First-principles data

Calculations on the (100) surface of YZrBi in I4/mmm (6.4 Å film) with HSE03+SOC (remark: doubtful: it includes the strain energy of another functional's geometry) yield a surface energy of 1.26 J/m².
With HSE06 hybrid DFT, we obtain for a silicon atom occupying an arsenic lattice site (SiAs) (next to 3 Mo and 1 Nb) in MoNbAs3 in C2/m (substitution level 1/18) a density of states within about 0.4 eV of the Fermi level of 0.326 states/eV per atom.
Calculations on In substituting for Ta in M'-YTaO4 in P2/c (1 in 4) with WC (remark: doubtful: it includes the strain energy of another functional's geometry) yield a substitution energy of 9.34 eV.
With HSE06 hybrid DFT, we obtain for an arsenic atom occupying a tantalum lattice site (AsTa) in θ-tantalum(III) nitride in P-6m2 (substitution level 1/18) a substitution energy of 5.79 eV.
With HSE06 hybrid DFT, we obtain for a thin film exposing the (11-20) face of CuCoS2 (thickness ≈ 12 Å, indices referred to the ordered cell) an electron affinity of 4.85 eV.
With r2SCAN meta-GGA, we obtain for a neutral fluorine vacancy (VF) in InCoF6 in R-3 (32 atoms per supercell) a mean outward shift of the defect site's first shell of neighbours of 0.155 Å and a largest shift of a host atom of 0.327 Å.
With B1WC, we obtain for a neutral Cd-on-Si antisite in Cd2SiO4 in Fddd (28-atom cell) a calculated widest gap near the Fermi level of 1.475 eV, a calculated gap between filled and empty levels of 0.166 eV, a net spin moment of the cell of 2 μB and a largest spin moment on one atom of 0.298 μB.
Calculations on Hf2S3Se in P3m1 with HSE06+D3(BJ) yield a calculated widest gap near the Fermi level of 1.350 eV and a calculated gap between filled and empty levels of 1.350 eV.
With AM05, we obtain for a neutral Al-on-Cu antisite (next to 4 Al, 1 Cu and 3 Ni) in Ni3Cu3Al2 in R3m (32-atom cell) a density of states within about 0.4 eV of the Fermi level of 0.501 states/eV per atom.
With HSE06 hybrid DFT, we obtain for a (11-20)-oriented surface of YRhAl4Ge2 in R-3m (film thickness 6.1 Å) a calculated band gap of 0.00 eV.
With HSEsol+SOC, we obtain for Pb5S3Se2 in C2/m a calculated smallest direct gap of 0.217 eV.
Calculations on a rhenium atom occupying a germanium lattice site (ReGe) in thortveitite-type indium digermanate (substitution level 1/8) with DFT-LDA (remark: doubtful: the moment doesn't fit the electron count, so bands are partly filled on this k-mesh) yield a net spin moment of the cell of 1.764 μB and a largest spin moment on one atom of 1.174 μB.
Calculations on a bismuth atom occupying a cadmium lattice site (BiCd) in rock-salt cadmium(II) selenide (substitution level 1/16) with mBEEF (remark: doubtful) yield a substitution energy of 0.31 eV.
With DFT (PBEsol), we obtain for a (010)-oriented surface of NaAlSe2 in C2/c (film thickness 8.8 Å) a surface energy of 0.15 J/m².
Calculations on an antimony atom occupying a phosphorus lattice site (SbP) in HfZrAsP in P6_3mc (substitution level 1/8) with HSE06 hybrid DFT yield a density of states within about 0.4 eV of the Fermi level of 0.232 states/eV per atom.
With HSE06 hybrid DFT, we obtain for a (110)-oriented surface of Cs3H2F in I4/mmm (film thickness 6.1 Å) an electron affinity of 0.53 eV.